Calculated properties

When an As vacancy near the heterointerface of In<sub>0.5</sub>Ga<sub>0.5</sub>As grown pseudomorphically on InP(001) (In<sub>0.5</sub>Ga<sub>0.5</sub>As side of interface 1, d = 0.8 Å, NN = 1 Ga + 3 In) is calculated with DFT-HSE06 (remark: one site in one model), the integrated spin density in charge state +2 is 1 μ_B, the shortest distance between In atoms on opposite sides of the vacancy, charge state +2 is 4.12 Å and the largest Hirshfeld-projected spin on any one atom, an In atom, charge state +2 is 0.23 μ_B.
When an O atom (bonded to 1 In, 1 Ga and 1 Zn at 1.86 to 2.03 Å) in a-In–Ga–Zn–O with cation ratio In:Ga:Zn = 1:1:4 (defect-free, melt-quenched sample 5) is calculated with r2SCAN with semicore states (remark: such values missed their lab check; a learned potential made the glass), the ¹⁷O quadrupole coupling constant (C_Q) is 4.56 MHz.
When Ti-O bond breaking by HF<sub>2</sub>⁻(aq) in TiO<sub>2</sub> modeled as a Ti(OH)<sub>3</sub>-OTi(OH)<sub>3</sub> cluster (3 additional explicit H₂O, etchant at 1 mol L⁻¹, path starting with binding of the new group at the metal center) is calculated with ωB97M-V/C-PCM//B3LYP-D4 (remark: this method missed its lab check; the metal has fewer neighbors than in many solids, so may react far more easily than its film; the metal may hold too few waters; ωB97M-V's barriers on metals are below measured ones; forms with a further bridge, which can be much lower, were left out), the Gibbs free energy barrier at 25 °C (largest rise from the reactants or any preceding minimum) is 29.1 kJ/mol and the per-bond log10 TST rate (rate in s⁻¹) for 1 M etchant at T = 25 °C is 7.7.
We ran r2SCAN+rVV10 on the reaction Se-Se + CH3OH → Se-OCH3 + H-Se of one molecule with one Se-Se bond in amorphous GeSe2 (at one 2.35 Å bond picked as typical, with the attacked Se bonded to 1 Se and 1 Ge, and the leaving Se to 1 Se and 1 Ge at an angle of 100° to the bond) (remark: a learned potential made the glass) and found that its theoretical E<sub>g</sub>(Γ) before the molecule arrives is 1.29 eV, its theoretical zone-center band gap of the supercell with the intact molecule next to the reaction site is 1.31 eV and its theoretical Γ-point electronic gap of the cell in the reaction's final state is 1.30 eV.
When the reaction (O)2Sn(NMe2)2* + H2O → (O)2Sn(NMe2)(OH)* + HNMe2 (co-reactant's ligand exchange; following O-H* + Sn(NMe2)4 → O-Sn(NMe2)3* + HNMe2 and then O-H* + O-Sn(NMe2)3* → (O)2Sn(NMe2)2* + HNMe2; the grafted Sn is bonded to two O of the surface) on amorphous SiO<sub>2</sub> with 4.1 × 10¹⁴ OH groups/cm² (1.45 nm² supercell) is calculated with rev-vdW-DF2//r2SCAN+rVV10 (remark: r2SCAN+rVV10 missed its lab check on barriers; one patch of a glass that a learned potential made), the transition-state energy above the adsorbed reactants is 0.39 eV, the saddle-point energy relative to the reactant asymptote is -0.26 eV, the reverse activation barrier E<sub>a</sub>,r with respect to the adsorbed products is 1.13 eV and the overall kinetic barrier (largest E<sub>later</sub> − E<sub>earlier</sub> over all pairs of states, counting desorption) is 1.44 eV.
When the gas-phase oxidative-addition pathway from RhCl(CO) + PH<sub>3</sub> to RhH(PH<sub>2</sub>)Cl(CO) is calculated with PBE0-D3(BJ)//ωB97X-D3(BJ) (remark: the same calculation in ωB97M-V missed its lab check on transition metals' reaction enthalpies), the molar reaction enthalpy Δ<sub>r</sub>H at T = 298 K is -144.6 kJ/mol.
When a defect pair of substitutional carbon on the oxygen site and substitutional zirconium on the hafnium site in monoclinic hafnium dioxide (P2<sub>1</sub>/c) (charge -1, spin 1/2, on the O site with 4 Hf at a mean 2.20 Å, about C1 symmetry, nucleus: O with 4 Hf at 2.13 to 2.28 Å, 2.66 Å from the atom with the most spin) is calculated with DFT-HSE06 (remark: this charge is never the stable one), the PAW-sphere p spin population of the atom is 0.021 electrons.
When the reaction OMe* → H2C=O* + H* (ligand's decomposition on a metal; following MeOH → OMe* + H) on clean Ir(111) (1.02 nm² surface cell) is calculated with transition-state theory on RPBE//r2SCAN+rVV10, the log10 of the rate constant in s⁻¹ at 100 °C is 10.8, the log10 of the rate constant in s⁻¹ at 200 °C is 11.2, the log10 of the rate constant in s⁻¹ at 300 °C is 11.4 and the log10 of the rate constant in s⁻¹ at 400 °C is 11.6.
We ran HSE06 on r2SCAN geometries on an O atom (bonded to 4 In; 3.92 Å from the defect) at an O vacancy with one H 2.8 Å away (charge -1; as H on metal; the missing O was bonded to 2 In and 1 Zn; the metals nearest to the vacant site are In at 1.8 Å, Zn at 1.9 Å, In at 2.5 Å, Zn at 2.7 Å and In at 3.6 Å) in amorphous In-Zn oxide (In:Zn = 5:1) (remark: such values missed their lab check; a learned potential made the glass; it may ionize in a larger cell; metals trap two of the electrons, and in HSE06 such forms are almost never as stable as charge +1) and found that its ¹⁷O quadrupole coupling constant (C_Q) is -4.51 MHz.
We ran PBEsol on rescaled r2SCAN geometries on a free-standing (0001) slab, 1.11 nm thick, of hexagonal molybdenum monophosphide (MoP) (P-6m2) (7 atomic layers, Mo-terminated on both sides, ordered Cl adlayer of 5.5 atoms/nm² on the top surface) (remark: not checked against measurements; the adsorbed atoms are so close that they probably repel and overlap) and found that its energy of adsorption per chlorine atom from 1/2 Cl<sub>2</sub>, negative when bound, neglecting zero-point vibrations is -3.26 eV.
When cleavage through a sheet of Be on Cu sites in the (100) plane of Cu (Fm-3m) (3.92 Be per nm² or 1 per 4 primitive cells of the plane, neutral cell, cut between atomic planes 1.79 Å apart) is calculated with DFT-r2SCAN (remark: this method missed its lab check), the change in relaxed work of separation per Be atom (bulk-to-surface segregation energy, negative if embrittling) is 0.06 eV and the relaxed (W<sub>sep</sub> − W<sub>sep</sub>,pure)/W<sub>sep</sub>,pure is 1.1 %.
When an O atom (bonded to 1 In and 3 Ga; 3.34 Å from the defect) at interstitial H (charge +1; as a hydroxyl; nearest metals Ga at 2.4 Å, Ga at 2.5 Å, In at 2.6 Å, In at 2.6 Å and In at 2.7 Å) in amorphous oxide of In and Ga in the atomic ratio 1:1 is calculated with DFT-r2SCAN (remark: such values missed their lab check; a learned potential made the glass), the ¹⁷O quadrupole coupling constant (C_Q) is 1.68 MHz and the asymmetry η<sub>Q</sub> of the quadrupole coupling tensor is 0.47.
When acid hydrolysis of the Ti–O bond in the TiO<sub>2</sub> cluster model Ti(OH)<sub>3</sub>-OTi(OH)<sub>3</sub> by aqueous H<sub>3</sub>O⁺ (with 6 extra water molecules treated explicitly, 1 mol L⁻¹ etchant, via hydrolysis) is calculated with ωB97M-V/SMD//B3LYP-D4 (remark: this method missed its lab check; includes the metal's uptake of water; the metal may hold too few waters; forms with a further bridge, which can be much lower, were left out), the Gibbs free energy of association of the separated reactants into the reactant complex at 25 °C is -44.2 kJ/mol, the ΔG‡ (Ti–O cleavage, 25 °C, vs. separated reactants) is 8.0 kJ/mol and the G(product complex) − G(separated reactants) at 25 °C is -7.7 kJ/mol.
When one impact of a neutral 25 eV Ar atom on reconstructed adsorbate-free β-Si<sub>3</sub>N<sub>4</sub>(0001) (normal incidence, impact line 1.78 Å from a N atom 0.8 Å below the top and 0.46 Å from a Si atom 1.9 Å below the top, slab at 0 K, at peak force on the projectile) is calculated with HSE06 on r2SCAN geometries (remark: not checked against measurements; one trajectory, not a mean), the potential energy with respect to the substrate at rest and the projectile at infinite separation is 14.27 eV.
When an ordered monolayer of the carboxylic acid C3H6O2 (R-COOH → RCOO* + ½ H2, R = ethyl) on clean (110) facet of RuAl (areal density 3.19 nm⁻², 2-molecule supercell) is calculated with rev-vdW-DF2 (remark: not checked against measurements; r2SCAN+rVV10's magnetism here may be an artefact), the ΔE<sub>rxn</sub> per molecule (vs uncoated surface + gas, negative if favourable) is -1.44 eV, the grafting energy per unit area from the vapour onto the ungrafted surface (negative = favourable) is -4.6 eV/nm² and the work function of the surface without the monolayer is 4.94 eV.
When 4H-SiC:Tl (P63mc, [Tl] = 3.0×10²¹ cm⁻³, 6.25% of Si sites) (ordered neutral h-site dopants, 4 C neighbors, undoped-host lattice (r2SCAN), site sym. 3m, w/o SOC) is calculated with DFT-r2SCAN (remark: not checked against measurements; another form is close in energy, and other methods may prefer it; its carriers are neither clearly free nor bound; the valence band edge is ill-defined), the theoretical mean energy of the majority-spin in-gap impurity band above the valence band maximum is 0.26 eV, the theoretical lower edge of the spin-up (majority) impurity band in the bandgap relative to E<sub>V</sub> is -0.35 eV, the theoretical majority-spin in-gap impurity band maximum above the valence band edge is 0.61 eV, the filling fraction of the dopant-induced majority-spin band in the gap is 75 %, the Tl site-projected character of the majority-spin impurity band (IB) within the bandgap is 20 % and the total projected weight on Tl's neighbors of the in-gap impurity states in the majority spin channel is 53 %.
We ran r2SCAN + harmonic transition-state theory on rescaled RPBE geometries and vibrations on interstitial sulfur (S<sub>i</sub>) diffusion in cubic nickel (Ni) (Fm-3m) (ferromagnetic state, S<sub>2</sub> pressure of 1 bar, extrapolated from the dilute limit, ignoring compound formation) (remark: not checked against measurements; this functional tends to overestimate metals' moments) and found that its log10 permeability in atoms/(m·s) at 100 °C is -22.1, its log10 permeability in atoms/(m·s) at 400 °C is -4.1 and its log10 permeability in atoms/(m·s) at 800 °C is 4.4.
When an O atom (bonded to 2 In and 1 Zn; to 3 In and 1 Zn without the defect; 2.79 Å from the defect) at an O vacancy (charge +2; the missing O was bonded to 2 In and 2 Zn; nearest metals Zn at 1.7 Å, In at 2.2 Å, In at 2.3 Å, Zn at 2.9 Å and Zn at 3.2 Å) in amorphous oxide of In and Zn in the atomic ratio 1:2 is calculated with HSE06 on r2SCAN geometries (remark: such values missed their lab check; a learned potential made the glass), the ¹⁷O quadrupole coupling constant (C_Q) is 2.79 MHz.
We ran HSE06-D3(BJ) on r2SCAN+rVV10 geometries on a bilayer of MoSSe (S-Mo-Se from the bottom) on MoSSe (Se-Mo-S from the bottom) sliding from AbA BcB to AbA CaC stacking (under a vertical pressure of 1 GPa, sites lettered from the bottom, anions in capitals) (remark: not checked against measurements) and found that its shift in the vacuum electrostatic potential step, Δ(V<sub>above</sub> − V<sub>below</sub>) is 152.6 mV and its switchable 2D polarization (half the absolute change in out-of-plane dipole moment per unit area) is 0.675 pC/m.
We ran DFT-HSE06 on Ca on Zr's site next to Cl on O's site in monoclinic ZrO2 (P21/c) (in its lowest form at each charge) (remark: not checked against measurements) and found that its trap level E<sub>t</sub> − E<sub>v</sub> (1-/2-) is 5.09 eV, its pressure coefficient of ε(-1/-2) − E<sub>V</sub> is 13 meV/GPa and its pressure coefficient of the energy separation from the (-1/-2) level up to the CBM is -17 meV/GPa.
We ran r2SCAN with a full core hole on an O atom (neighbours Ga at 1.85 Å (which has 3 O), Ga at 1.88 Å (4 O), Zn at 1.92 Å (3 O); 2.8 Å from the defect) at an O vacancy (charge 0; the missing O was bonded to 2 Ga and 2 Zn; nearest metals Zn at 1.7 Å, Ga at 1.8 Å, Ga at 1.8 Å, Zn at 2.6 Å and Zn at 3.1 Å) in amorphous oxide of Ga and Zn in the atomic ratio 1:1 (1 eV broadening, energies calibrated against the measured ZnO peak) (remark: such values missed their lab check; a learned potential made the glass) and found that its O K-edge absorption threshold (taken at a cross-section of 0.25 Mb) is 532.43 eV, its centroid energy of the O K-edge absorption spectrum between 528 and 548 eV is 538.86 eV, its O K-edge NEXAFS peak position (1st of 4) is 533.6 eV, its energy position of oxygen K-edge XANES peak 2 of 4 is 537.2 eV, its energy position of peak 3 of 4 in the O K-edge absorption spectrum is 541.7 eV and its O K-edge NEXAFS peak position (4th of 4) is 546.2 eV.
When AlI<sub>4</sub>* → AlI<sub>3</sub>* + I* on Al/Cu-terminated η2-CuAl(001) (axes b < c < a) is calculated with harmonic transition-state theory on r2SCAN+rVV10//rev-vdW-DF2 (remark: the same calculation in rev-vdW-DF2 missed its lab check on barriers), the base-10 logarithm of the forward reaction rate constant in s⁻¹ at 200 °C is 11.8, the base-10 logarithm of the forward reaction rate constant in s⁻¹ at 300 °C is 11.9, the base-10 logarithm of the forward reaction rate constant in s⁻¹ at 400 °C is 11.9 and the log10 of the backward rate constant in site⁻¹ s⁻¹ at 300 °C and unit coverages is 10.8.
When a defect pair of substitutional nitrogen on the oxygen site and substitutional nitrogen on the oxygen site in bixbyite indium sesquioxide (+2 charge state, S = 1, near-C2 symmetry) is calculated with DFT-HSE06 (remark: such values missed their lab check; not corrected for spin contamination), the spin-spin dipolar zero-field splitting parameter D is 21041 MHz and the magnitude of the transverse zero-field splitting from dipolar spin-spin coupling alone is 237 MHz.
When the reaction Sc* + 3 F* + SiBr4(g) → Sc vacancy + ScF2Br(g) + SiFBr3(g) at a top Sc atom (originally bonded to 6 F) on ScF3(100) at its sixfold site (1.62 nm² cell) is calculated with rev-vdW-DF2//r2SCAN+rVV10 (remark: r2SCAN+rVV10 missed its lab check on which materials etch; includes a rearrangement of the surface; the vacancy's form may be peculiar to r2SCAN+rVV10), the total reaction energy per atom removed is 4.00 eV.